DFT (r2SCAN) run on In4P3N (P-43m) finished: density of states within about 0.4 eV of the Fermi level = 0.099 states/eV per atom, highest zone-centre vibration of the computed cell = 431.9 cm⁻¹, energy of mixing from InP and InN in the F-43m structure = 104.7 meV/atom
r2SCAN+rVV10 run on Sc2TaTi3Fe6 (I4mm) finished: formation energy = -0.12 eV per atom
hybrid DFT (HSE06) run on SnSiO4 (P63) finished: density = 2.991 g/cm³, mean distance to the nearest neighbour = 1.663 Å, lattice constant a = 5.374 Å, lattice constant c = 9.357 Å, mean distance from Si to its 4 nearest neighbours = 1.617 Å, mean distance from Sn to its 4 nearest neighbours = 1.916 Å
DFT (PBEsol) run on La2BiAs (R-3m) finished: density of states within about 0.2 eV of the Fermi level = 0.181 states/eV per atom, mean Fermi velocity = 4.742 10⁵ m/s
PET-OMat-S+D3(BJ) (machine-learned potential) run on Hg3ZnS2Te2 (Pmm2), +2.4% biaxial strain in the (001) plane, other dimensions held (remark: without LO-TO splitting) finished: highest zone-center phonon = 232 cm⁻¹
DFT (r2SCAN) run on BaHfN2 (P4/nmm) (remark: without LO-TO splitting) finished: highest zone-center phonon = 717 cm⁻¹
N12 run on Hf5Zr3O4 (Cm) finished: volume = 15.1 Å³ per atom
DFT (LDA) run on LaHfPt2Ge2 (P-3m1) finished: theoretical band gap = 0.00 eV
r2SCAN+rVV10 run on TiNi5 (Cmmm), -1% uniaxial strain along [001] finished: volume = 10.9 Å³ per atom
DFT (r2SCAN) run on VNbW2C2 (Pm) finished: density = 11.91 g/cm³, mean distance to the nearest neighbour = 2.087 Å, lattice constant a = 4.675 Å, lattice constant b = 3.040 Å, lattice constant c = 5.254 Å, β of the conventional cell = 90.38 °
HSEsol run on Nb4Rh4Ga2BiSb (I-4) finished: lowest optical phonon at the zone centre (negative if imaginary) = 100.2 cm⁻¹
MACE-MPA-0 (machine-learned potential) run on LaPdNiP2 (I-4m2) finished: bulk modulus = 131 GPa
hybrid DFT (HSE06) run on CaHe2TiF6 (Fm-3m), on the lattice of CaHe2ZrF6 finished: theoretical band gap = 6.84 eV
hybrid DFT (HSE06) run on SnNi3Ge2 (P6/mmm) finished: formation energy = -0.27 eV per atom
hybrid DFT (HSE06) run on Ir4In4AlB (C2/m) (remark: doubtful: the cell and its end members may not have kept one structure) finished: energy of mixing from Ir2In2B and Ir2In2Al in the Immm structure = -25.50 meV/atom
DFT (PBEsol) run on Al2SSe2 (Cc), +1% biaxial strain in the (010) plane finished: energy relative to the unstrained cell = 0.992 meV/atom, mean in-plane stress, positive in tension = 0.663 GPa
WC run on InGaAl4N3P3 (Cm) (remark: doubtful: it includes the strain energy of another functional's geometry) finished: energy of mixing from Ga2Al4N3P3 and In2Al4N3P3 in the Cm structure = -3.090 meV/atom
PET-OMat-S (machine-learned potential) run on Nb2RuCu (Fm-3m) finished: formation energy = 0.07 eV per atom
optB88-vdW run on Zr5Ta (P-62m) finished: density of states within about 0.2 eV of the Fermi level = 1.348 states/eV per atom
HSE06+BSE run on Ba2LaAsO6 (C2/m) (remark: doubtful) finished: binding energy of the lowest direct exciton = 0.708 eV, refractive index at 589 nm with excitons = 2.061
hybrid DFT (HSE06) run on In3CuCl4 (I-42m) finished: formation energy = -0.72 eV per atom
DFT (PBEsol) run on Cd4HgSeTe4 (I-4) finished: formation energy = -0.37 eV per atom
SCAN run on CdPbBi2 (I-42d) finished: density of states within about 0.4 eV of the Fermi level = 0.279 states/eV per atom
vdW-DF-cx run on SnGeSi (Imm2) finished: formation energy = 0.24 eV per atom